orthorhombic BiCr2GeO8 [Cmmm, orthorhombic] by r²SCAN -> spin stiffness D 108 meV Å², Aex 1.7 pJ/m
tetragonal NbNiZn2 [I4/mmm, tetragonal] by r²SCAN -> spin stiffness D 555 meV Å², Aex 2.7 pJ/m
CsCl-type LaCd [Pm-3m] by r²SCAN -> spin stiffness D 645 meV Å², Aex 1.9 pJ/m
CaCu3Ni4O12 [Im-3] by r²SCAN -> spin stiffness D 761 meV Å², Aex 5.0 pJ/m